DFT results

At the r2SCAN level, the (10-11) surface of Mo3OS3 [R-3] (remark: on (10−11), nearest to Mo and O) shows a barrier to splitting adsorbed H2O in r2SCAN of 0.81 eV, a transition-state energy for splitting H2O in r2SCAN of -0.2 eV and an energy of H2O's fragments side by side in r2SCAN of -0.61 eV.
According to r2SCAN, the (0 0 1) facet of monoclinic Ta$_{3}$Be$_{2}$B$_{4}$ [C2/m, No. 12] (remark: on the Be side of (001), O next to Be and Ta, H to Ta) has a barrier to splitting adsorbed H2O in r2SCAN of 0.21 eV and a transition-state energy for splitting H2O in r2SCAN of -0.63 eV.
According to r2SCAN, the (0001) facet of hexagonal CoRu$_{3}$ [P6$_{3}$/mmc, No. 194] (remark: on (0001), next to Ru) has a barrier to splitting adsorbed H2O in r2SCAN of 0.77 eV, a barrier to splitting gaseous H2O in r2SCAN of 0.29 eV, an energy of H2O's fragments side by side in r2SCAN of -1.17 eV and a transition-state energy for splitting H2O in r2SCAN of 0.29 eV.
According to r2SCAN, the (1 0 -1) facet of monoclinic Zr$_{5}$MoN$_{6}$ [C2/m, No. 12] (remark: on (10−1), O next to Zr, H to N and Zr) has a barrier to splitting adsorbed H2O in r2SCAN of 0.13 eV and a transition-state energy for splitting H2O in r2SCAN of -0.71 eV.
At the r2SCAN level, the (1 1 1) facet of cubic Fe$_{6}$Sn$_{23}$ [Fm-3m, No. 225] (remark: on (111), O next to Sn, H to Fe) shows a barrier to splitting adsorbed H2O in r2SCAN of 1.11 eV, a barrier to splitting gaseous H2O in r2SCAN of 0.97 eV, an energy of H2O's fragments side by side in r2SCAN of 0.14 eV and a transition-state energy for splitting H2O in r2SCAN of 0.97 eV.
According to r2SCAN, the (0 0 1) facet of monoclinic In$_{36}$GaBi$_{35}$O [Cm, No. 8] (remark: on the first side of (001), O next to Ga, H to Ga and O) has a barrier to splitting adsorbed H2O in r2SCAN of 0.31 eV and a transition-state energy for splitting H2O in r2SCAN of -0.18 eV.
At the r2SCAN level, the (001) surface of AlTiN2 [P4/mmm] (remark: on the AlN side of (001), O nearest to Al, H to N) shows a barrier to splitting adsorbed H2O in r2SCAN of 0.08 eV and a transition-state energy for splitting H2O in r2SCAN of -0.64 eV.
According to r2SCAN, the (10-10) facet of hexagonal V$_{4}$SiC$_{3}$ [P6$_{3}$/mmc, No. 194] (remark: on (10−10), O next to V, H to C and V) has a barrier to splitting adsorbed H2O in r2SCAN of 0.74 eV, a barrier to splitting gaseous H2O in r2SCAN of 0.00 eV and a transition-state energy for splitting H2O in r2SCAN of 0 eV.
According to r2SCAN, the (0 0 1) facet of tetragonal Ta$_{5}$Zn [P4/mmm, No. 123] (remark: on the Ta side of (001), next to Ta) has a barrier to splitting adsorbed H2O in r2SCAN of 0.27 eV, an energy of H2O's fragments side by side in r2SCAN of -2.40 eV and a transition-state energy for splitting H2O in r2SCAN of -0.55 eV.
According to r2SCAN, the (100) surface of Co5Ni3Pt7 [Cmmm] (remark: on the first side of (100), O next to Ni and Pt, H to Pt) has a barrier to splitting adsorbed H2O in r2SCAN of 0.60 eV, a barrier to splitting gaseous H2O in r2SCAN of 0.01 eV and a transition-state energy for splitting H2O in r2SCAN of 0.01 eV.
According to r2SCAN, the (0001) facet of hexagonal Mn$_{2}$FeN$_{3}$ [P6$_{3}$/mmc, No. 194] (remark: on (0001), O next to Mn, H to Mn and N) has a barrier to splitting adsorbed H2O in r2SCAN of 0.20 eV.
At the r2SCAN level, the (1 0 2) facet of kuramite Cu$_{3}$SnS$_{4}$ (remark: on (102), nearest to S and Sn) shows a barrier to splitting adsorbed H2O in r2SCAN of 0.64 eV, a transition-state energy for splitting H2O in r2SCAN of -0.32 eV and an energy of H2O's fragments side by side in r2SCAN of -0.45 eV.